Task: estimate the DFT (LDA) result for orthorhombic Ti2NbCo3 (space group Imma, #74) (remark: doubtful: it includes the strain energy of another functional's geometry).
Answer: formation energy -0.37 eV/atom

Q: What does DFT (LDA) give for an isolated sheet of rhombohedral SnHgSe2 (space group R3m, #160) (1-layer) (remark: doubtful: it includes the strain energy of another functional's geometry)?
A: The formation energy is -0.10 eV/atom.